{"formula": "As4Se5", "sg": "P21/m", "case": "on the lattice of As4S5", "xc": "HSE06+D3(BJ)", "theoretical VBM–CBM gap [eV]": 1.34}
{"formula": "LuAlO3", "sg": "P21/m", "xc": "TPSS", "theoretical VBM–CBM gap [eV]": 4.36}